First-principles data

Calculations on an oxygen vacancy (V_O) in the vicinity of the β-Ga2O3(010)/amorphous SiO2 interface (1.5 Å from interface 1 in a-SiO2, coordinated by 2 Si) with DFT-HSE06 (remark: one site in one model) yield a net magnetic moment (spin only) in charge state 0 of 0.00 μB and a minimum Si–Si distance across the vacancy (q = 0) of 2.48 angstrom.